Computed values

Q: What does PBEsol ΔSCF on r2SCAN+rVV10 geometries give for an N atom (in C4H12NSi; bonded to 2 C and Si, and to Ir of the surface) of reacted SiMe3(NMe2) (split into C4H12NSi (on Ir and O) and CH3 (on O)) on p(2×2)-O/Ir(111) (0.25 ML, fcc hollow) (surface coverage 0.98 nm⁻²) (remark: its lab check passed, but had no case like this; other products may be lower)?
A: The nitrogen 1s electron binding energy below the Fermi level after calibration against a single experimental peak is 399.41 eV.

Q: What does harmonic transition-state theory on rev-vdW-DF2 give for the surface reaction NH$_3$(ads) + O(ads) → NH$_2$(ads) + OH(ads) on Ru(0001) bearing 11.8 preadsorbed O per nm² (surface cell area 1.02 nm²) (remark: this method missed its lab check on clean surfaces' barriers)?
A: The log10 k$_{fwd}$ (s⁻¹ per site, unit coverages) at 200 °C is -6.3, the log10 k$_{fwd}$ (s⁻¹ per site, unit coverages) at 300 °C is -3.0, the log10 k$_{fwd}$ (s⁻¹ per site, unit coverages) at 400 °C is -0.7 and the log10 of the reverse rate coefficient in s⁻¹ per surface site at 300 °C, for unit coverages of the reacting species is 5.2.

Task: estimate the r2SCAN with HSE06 band edges result for the point defect B$_{O}$ in rutile tin dioxide (at the chemical-potential limit giving the lowest formation energy, Δμ(B) = -2.24 eV, Δμ(O) = -2.81 eV (elemental references)) (remark: an unsure finite-size correction; not checked against measurements).
Answer: defect formation energy ΔH$_D$,q (q = +5, E$_F$ = E$_V$) -7.42 eV, defect formation energy ΔH$_D$,q (q = +4, E$_F$ = E$_V$) -5.90 eV and defect formation energy with E$_F$ halfway between the VBM and CBM -0.29 eV

Task: estimate the r2SCAN+rVV10 result for adsorbed S atom on the bare (110) surface of RuAl (coverage of 1.00 nm⁻²) (remark: this method missed its lab check).
Answer: adsorption energy (negative if bound) -5.51 eV

Task: estimate the DFT-r2SCAN result for oxygen vacancy with incorporated fluorine near the interface between amorphous Al$_2$O$_3$ and the amorphous InGaZn$_4$O$_7$ beneath it (z = 0.1 Å into amorphous Al$_2$O$_3$, with z = 0 at interface 1) (remark: one site in one model; a nearby site is lower; a lower state of another sort isn't counted; a lower structure may be missing; not checked against measurements).
Answer: binding energy relative to interstitial F 3.7 Å into amorphous Al$_2$O$_3$, bound positive, Fermi level at the amorphous InGaZn$_4$O$_7$ valence band edge 2.23 eV, E$_b$ (positive if bound) vs. interstitial F 3.7 Å into amorphous Al$_2$O$_3$, E$_F$ at mid-gap of amorphous InGaZn$_4$O$_7$ 2.23 eV and E$_B$, positive when bound, relative to interstitial F 3.7 Å deep in amorphous Al$_2$O$_3$, E$_F$ = E$_{CBM}$ of amorphous InGaZn$_4$O$_7$ 2.23 eV

Task: estimate the ωB97M-V//PBE0-D3(BJ) result for the gas-phase reaction GeCl2(py) → GeCl2 + pyridine (py: pyridine) (remark: not checked against measurements).
Answer: bond dissociation energy at 298 K (as an enthalpy) 94.1 kJ/mol, ΔG$_{rxn}$ at 298 K and 1 bar 46 kJ/mol, ΔG$_{rxn}$ at 500 K and 1 bar 12 kJ/mol and ΔG$_{rxn}$ at 700 K and 1 bar -21 kJ/mol

Task: estimate the RPBE on r2SCAN+rVV10 geometries result for a short-circuited Pt(001)/PbTiO$_3$(001)/Pt(001) capacitor with a tetragonal P4mm film (abrupt interfaces, fcc Pt metal strained to match a single-domain, TiO$_2$-terminated film of 17 cation planes, biaxial film strain -1%) (remark: the same calculation in HSE06 missed its lab check).
Answer: φ$_{Bn}$ at the interface where P points from the electrode into the film 0.85 eV, electron barrier height for polarization directed toward the interface 0.80 eV, Φ$_p$ (P pointing away from the interface) 0.94 eV and hole barrier height for polarization directed toward the interface 1.00 eV

Q: What does DFT-r2SCAN give for Sn$_{Hf}$-F$_{i}$ in monoclinic hafnium oxide (space group P2$_1$/c, monoclinic) (charge -3, atom: F with 3 Hf at 2.19 to 2.73 Å, 8 O at 2.33 to 2.82 Å and 1 Sn at 2.52 Å, part of the defect)?
A: The ground-state partial charge on fluorine from Bader analysis is -0.81 e.

Q: What does a mean-field microkinetic model on r2SCAN+rVV10//rev-vdW-DF2 (worse than guessing on published processes) give for thermally activated ALD of NiSi on Ni/Si-terminated NiSi(111) with Ni[MeC(NMe)2]2 in the first half-cycle and Si$_2$H$_6$ in the second (doses: 10 Pa for 2 s then 100 Pa for 10 s, with 5 s purges, Me-amd: N,N'-dimethylacetamidinate) (remark: this model missed its lab check; growth from the precursor alone may be false; the precursor already loosens a ligand as it lands; the model has no sink for the precursor's carbon, so any that stays limits growth; saturation is unsure, as dense layers rebuild the surface; unlimited, CVD-like growth from an endless supply of gas, off the film's composition, with solid C favoured; the amount may depend on the film's assumed reach)?
A: The net Ni GPC at 400 °C is 1400 atoms/nm² and the net Si GPC at 400 °C is 2800 atoms/nm².

Q: What does DFT-r2SCAN give for B$_{Ga}$-B$_{Ga}$ in wurtzite gallium nitride (most stable configuration of each charge state) (remark: the pair may not be bound; not checked against measurements)?
A: The relaxation volume in charge state 0 is -25.8 Å3, the strain derivative of the formation energy in charge state 0 under tensile biaxial strain in the (001) plane is 492 meV/%, the minimum ∂E$_{form}$/∂ε over orientations, uniaxial tension along [100] with lateral relaxation, charge state 0 is 165 meV/% and the highest slope of formation energy vs. tensile strain among defect orientations, uniaxial stress along [100], charge 0 is 167 meV/%.

Task: estimate the LAK on r2SCAN geometries result for InP (F-43m) with Si on 1.56% of the P sites (3.1×10²⁰ cm⁻³) (periodic array of neutral dopants, at the undoped r2SCAN+rVV10 lattice, no spin-orbit coupling) (remark: the same calculation in HSE06 missed its lab check).
Answer: doping-induced increase in optical bandgap 0.120 eV

Q: What does rev-vdW-DF2 give for a 3-atom Cu cluster on monolayer WSe2 (lowest form found, unreacted with the surface) (remark: the same calculation in r2SCAN+rVV10 missed its lab check)?
A: The island binding energy per atom with respect to well-separated adatoms (> 0 if bound) is 0.76 eV, the energy to remove one atom from the cluster as an isolated adatom is 1.02 eV, the E$_f$/atom, referenced to the bulk metal is 1.83 eV and the per-atom atomisation energy of the adsorbed cluster into gas-phase atoms, leaving the clean slab is 1.77 eV.

Q: What does PBE0-D3(BJ) give for the gas-phase reaction AlCl2(NHEt) → AlHCl2 + HN=CHMe (remark: not checked against measurements)?
A: The ΔH(298 K) of reaction is 187.8 kJ/mol and the ΔrS(298 K, 1 bar) is 159 J/(mol K).

Q: What does ωB97M-V//ωB97X-D3(BJ) give for gaseous Ta(allyl)Cl4 (name: (allyl)tetrachlorotantalum)?
A: The C 2p contribution to the orbital from which the electron is removed in vertical ionisation is 60 %, the Cl 3p contribution to the orbital from which the electron is removed in vertical ionisation is 22 %, the Ta 5d contribution to the orbital from which the electron is removed in vertical ionisation is 13 % and the RMS radius of the orbital vacated by vertical ionization is 2.1 angstrom.

Task: estimate the r2SCAN molecular dynamics result for the recoil ejection of O from the surface of rearranged form of bare β-Ga2O3(010) (kick along the outward normal to the O atom, which has 2 O-Ga bonds to the surface and is outermost, 1.37 nm² cell at 0 K, one trajectory after a recoil of 8.276 eV).
Answer: peak retarding force on the recoiling oxygen atom 4.72 eV/Å, O height change z − z$_0$ at the peak restoring force 0.98 angstrom, exit angle relative to the surface normal as the oxygen breaks free 58 deg, surface-parallel component of the O kinetic energy at escape 0.88 eV, slab KE as O clears the surface 0.43 eV and max. displacement in the slab as the O gets clear 0.48 angstrom

Q: What does r2SCAN on r2SCAN+rVV10 geometries give for a surface O atom (bonded to H and Si, and to Al of the adsorbate; donating an H bond to O; 0.1 Å above the adsorbate-free surface's top heavy atom) beside intact adsorbed AlEt3 on OH-covered 4H-SiC (0001) face (one OH per topmost silicon atom) (surface coverage 1.02 nm⁻²) (remark: an idealized termination)?
A: The Bader effective charge of oxygen in the ground state is -1.56 e and the atoms-in-molecules (AIM) charge on O with the core vacancy present and its charge counted is -0.98 e.

Task: estimate the TASK result for N_O+H near the a-SiO$_2$/a-InGaZnO$_4$ interface (model 2) (z = 1.8 Å into amorphous SiO$_2$, with z = 0 at interface 1) (remark: one site in one model; shallow levels aren't counted).
Answer: stable defect charge from VBM to CBM of amorphous InGaZnO$_4$ 0.00 e

Q: What does ωB97X-D3(BJ) give for gaseous La(NH2) (name: amidolanthanum)?
A: The vibrational wavenumber in the harmonic approximation (mode 1 out of 6, lowest first) is 287 cm-1, the vibrational wavenumber in the harmonic approximation (mode 2 out of 6, lowest first) is 456 cm-1, the vibrational wavenumber in the harmonic approximation (mode 3 out of 6, lowest first) is 548 cm-1, the vibrational wavenumber in the harmonic approximation (mode 4 out of 6, lowest first) is 1522 cm-1, the vibrational wavenumber in the harmonic approximation (mode 5 out of 6, lowest first) is 3532 cm-1 and the vibrational wavenumber in the harmonic approximation (mode 6 out of 6, lowest first) is 3625 cm-1.

Q: What does HSE06 ΔSCF on r2SCAN+rVV10 geometries give for an O atom (in C4H9O; bonded to C, and to Si of the surface) of reacted butanal (turned into C4H9O (with H from the slab, on Si)) on H/Si$_{0.5}$Ge$_{0.5}$(100)-(2×1) with two H per dimer, one on each atom (surface coverage 0.82 nm⁻²) (remark: one random arrangement of the alloy; other products may be lower)?
A: The oxygen 1s ionisation energy referred to the adsorbate-free surface's vacuum level after calibration against a single measured line is 536.13 eV.

Q: What does HISS give for N on O's site in amorphous Ga-Zn oxide (Ga:Zn = 2:1) (at an O site originally bonded to Ga at 1.94 Å, Zn at 1.97 Å, Zn at 1.98 Å, Ga at 2.13 Å) (remark: a learned potential made the glass; not checked against measurements, and a related check on crystals missed; one site in one model)?
A: The E$_{CBM}$ - E(+1/-1) is 2.37 eV and the E(+1/-1) - E$_{VBM}$ is 1.64 eV.

Q: What does CCSD(T)//ωB97X-D3(BJ) give for electron-impact ion-pair formation from gas-phase C$_2$HCl$_3$ producing CCl$_2$⁻ and CHCl⁺ (parent molecule: trichloroethylene) (remark: not checked against measurements)?
A: The 0 K thermochemical threshold energy is 13.30 eV.

Task: estimate the one-shot HSE06 on r2SCAN+rVV10 orbitals and geometries result for a slab model of the monoclinic HfO$_2$ (001) surface (P21/c, free-standing, 6 cation layers) (2×1 cell, bare, doped with 1 Al for Hf and 1 interstitial H per 53 Å² cell, dopants in the middle layers) (remark: not checked against measurements).
Answer: solution energy (corundum and H$_2$O consumed, monoclinic HfO$_2$ formed) 0.983 eV per Al

Q: What does HSE06 on r2SCAN geometries give for a Zn atom (neighbours O at 1.87, 1.93 and 1.99 Å; nearest metal Ga at 3.06 Å; 2.1 Å from the defect) at an O vacancy holding one H (charge 0; as H on metal; the missing O was bonded to 2 Ga and 1 Zn; nearest metals Zn at 2.1 Å, In at 2.1 Å, In at 2.5 Å, Ga at 3.2 Å and Ga at 3.6 Å) in amorphous In-Ga-Zn-O (In:Ga:Zn = 2:3:1) (remark: a learned potential made the glass; this form is never the stable one in HSE06)?
A: The s-orbital spin population in the atom's PAW sphere is 0.006 electrons, the p contribution to the atom's net spin in its projector augmented-wave (PAW) sphere is 0.012 electrons and the net spin of d character in the atom's projector augmented-wave sphere is 0.010 electrons.

Task: estimate the DFT-r2SCAN result for an In atom (bonded to 5 O; 3.00 Å from the defect) at interstitial H (charge -1; as a hydroxyl; nearest metals Zn at 2.3 Å, In at 2.4 Å, In at 2.7 Å, In at 2.8 Å and In at 3.0 Å) in amorphous In-Ga-Zn-O (In:Ga:Zn = 3:1:2) (remark: not checked against measurements; a learned potential made the glass; metals trap two of the electrons, and in HSE06 such forms are almost never as stable as charge +1; includes a lasting rearrangement of the glass; without the cell's charged background, about 0.2 eV higher per unit of positive charge; with the core hole its sign may differ).
Answer: initial-state In 1s core-level shift (CLS) from the mean In binding energy in the defect-free film -0.01 eV and initial-state ΔBE(In 1s) vs. the same atom without the defect 0.14 eV